Q: What does PBE give for InAlO3 (R3c) (+3% biaxial strain in the (0001) plane)?
A: The strain component in the direction normal to (0001) is -1.909 %.

Q: What does PBEsol give for Nb4C3Hf (P63/mmc) (-1.5% (0001) biaxial strain)?
A: The strain component in the direction normal to (0001) is 0.972 %.